Computed values

## Ca9Pd in P-31m
r²SCAN, from the optical spectrum results
plasma energy of the free electrons: 3.36 eV

## MgIn2SnN4 in Pmn21, (230) surface
r²SCAN+rVV10 results
surface energy: 1.75 J/m²